DFT results

compound  system  theory  remark  result
O-precovered Ru(0001) (0.25 ML, hcp sites, 2×2)  C atom (bonded to 2 H and 2 C; one of 2 alike) of intact adsorbed trimethyl(pyrrolidino)silane, at a coverage of 0.99/nm²  r²SCAN ΔSCF on r²SCAN+rVV10 geometries  its lab check passed, but had no case like this  core-level C 1s binding energy (from the Fermi level, calibrated to one measured line) 284.58 eV
clean Cu(111)  C atom (bonded to 3 H and N; one of 2 alike) of intact adsorbed SiMe3(NMe2), at a coverage of 1.14/nm²  PBEsol ΔSCF on r²SCAN+rVV10 geometries  its lab check passed, but had no case like this  core-level C 1s binding energy (from the Fermi level, calibrated to one measured line) 285.45 eV
bare CoSi2(111) slab whose topmost trilayer is Si–Co–Si  C atom (bonded to 3 H and C; one of 2 alike) of intact adsorbed SiH3(NEt2), at a coverage of 0.91/nm²  PBEsol ΔSCF on r²SCAN+rVV10 geometries  its lab check passed, but had no case like this; at best metastable, as a reacted form is lower  core-level C 1s binding energy (from the Fermi level, calibrated to one measured line) 284.84 eV
bare Si(100), with buckled dimers (p(2×2))  C atom (in C2H6B; bonded to 3 H and B; one of 2 alike) of reacted BMe3 (split into C2H6B (on Si) and CH3 (on Si)), coverage 0.85 per nm²  PBEsol ΔSCF on r²SCAN+rVV10 geometries  its lab check passed, but had no case like this; other products may be lower  core-level C 1s binding energy (from the vacuum level of the adsorbate-free surface, calibrated to one measured line) 289.20 eV